Computed values

A two-dimensional (2D) nanosheet of InSbSTe$_2$ was studied in LDA (remark: doubtful), where its ionisation energy equals 5.85 eV. A two-dimensional (2D) nanosheet of ZnSnBr$_6$ (+4% biaxial strain in its plane) was studied in RPBE+D3, where its ionisation energy equals 7.20 eV. Within HSE06@PBE, a two-dimensional (2D) nanosheet of In$_3$GaSe$_3$S (-2.4% biaxial strain in its plane) (remark: doubtful) is found to have an ionisation energy of 6.45 eV. Within LDA, a sheet of WS2 is found to have an ionisation energy of 5.94 eV. A sheet of CdSe was studied in PW91, where its ionisation energy equals 5.23 eV. A two-dimensional (2D) nanosheet of PTeAsSe$_2$ was studied in PBE (remark: doubtful: the k-points may have missed a band edge, or a crossing of bands), where its ionisation energy equals 4.67 eV. A two-dimensional (2D) nanosheet of Bi$_2$Te$_3$ (+1% biaxial strain in its plane) was studied in MS2, where its ionisation energy equals 5.53 eV. A two-dimensional (2D) nanosheet of RuNiCl$_6$ (+1% biaxial strain in its plane) was studied in PBEsol, where its ionisation energy equals 6.31 eV. A two-dimensional (2D) nanosheet of HfZrSn$_4$S$_{12}$ (+1% uniaxial strain along a shortest lattice vector) was studied in PBE, where its ionisation energy equals 6.72 eV. A two-dimensional (2D) nanosheet of SnSb$_2$Te$_4$ was studied in r2SCAN, where its ionisation energy equals 5.03 eV. Within BLYP+SOC, a two-dimensional (2D) nanosheet of BaSn$_3$O$_4$ (remark: doubtful) is found to have an ionisation energy of 5.08 eV. A two-dimensional (2D) nanosheet of ScTeCl (+2% uniaxial strain along a shortest lattice vector) was studied in r2SCAN, where its ionisation energy equals 7.22 eV. A sheet of MoS2 (on the lattice of MoSe2) was studied in PBE, where its ionisation energy equals 5.66 eV. A two-dimensional (2D) nanosheet of MoSe$_2$ (+0.75% biaxial strain in its plane) was studied in PBEsol, where its ionisation energy equals 5.39 eV. A two-dimensional (2D) nanosheet of Al$_2$BN$_3$ (+2% biaxial strain in its plane) was studied in r2SCAN, where its ionisation energy equals 5.55 eV. Within PBEsol, a sheet of In2SeS is found to have an ionisation energy of 6.18 eV. Within PBEsol, a sheet of W2MoS4Se2 (-1.5% biaxial strain in its plane) (remark: doubtful) is found to have an ionisation energy of 5.81 eV. A sheet of GeSe was studied in HSE06, where its ionisation energy equals 4.42 eV. A two-dimensional (2D) nanosheet of CdSnCl$_4$ was studied in r2SCAN, where its ionisation energy equals 7.05 eV. A sheet of GaS (+4.5% biaxial strain in its plane) was studied in LAK, where its ionisation energy equals 6.41 eV. A two-dimensional (2D) nanosheet of WTe$_2$ (+1.6% uniaxial strain in its plane, at right angles to a shortest lattice vector) was studied in PBEsol, where its ionisation energy equals 4.79 eV. Within HSE06, a two-dimensional (2D) nanosheet of HfSnS$_2$Se$_2$ (-1% uniaxial strain in its plane, at right angles to a shortest lattice vector) (remark: doubtful) is found to have an ionisation energy of 6.62 eV. Within PBE, a two-dimensional (2D) nanosheet of ordered Hf$_{0.5}$Zr$_{0.5}$Se$_2$ (+3% uniaxial strain along a shortest lattice vector, other dimensions held) is found to have an ionisation energy of 5.64 eV. A two-dimensional (2D) nanosheet of CdBr$_2$ was studied in PBEsol, where its ionisation energy equals 7.17 eV. Within LDA, a two-dimensional (2D) nanosheet of SnSe is found to have an ionisation energy of 4.47 eV. A two-dimensional (2D) nanosheet of InS (+1.5% uniaxial strain in its plane, at right angles to a shortest lattice vector, other dimensions held) was studied in r2SCAN, where its ionisation energy equals 6.57 eV. Within PBE+D3(BJ), a two-dimensional (2D) nanosheet of ordered Hg$_{0.5}$Zn$_{0.5}$I$_2$ is found to have an ionisation energy of 6.26 eV. Within PBE+D3(BJ), a two-dimensional (2D) nanosheet of ordered In$_{0.5}$Ga$_{0.5}$Se (remark: doubtful) is found to have an ionisation energy of 5.98 eV. A two-dimensional (2D) nanosheet of Ga$_6$TeSe$_2$S$_3$ (+1.6% uniaxial strain along a shortest lattice vector) was studied in PBEsol (remark: doubtful), where its ionisation energy equals 6.04 eV. A two-dimensional (2D) nanosheet of ordered Hg$_{0.5}$Zn$_{0.5}$Br$_2$ (on the lattice of HgZnCl4) was studied in PBE, where its ionisation energy equals 6.58 eV. A two-dimensional (2D) nanosheet of BiSbTe$_3$ (-0.75% uniaxial strain in its plane, at right angles to a shortest lattice vector) was studied in PBE+D4, where its ionisation energy equals 5.08 eV. A two-dimensional (2D) nanosheet of HfSn$_2$SSe$_5$ (+1.5% biaxial strain in its plane) was studied in r2SCAN, where its ionisation energy equals 6.42 eV.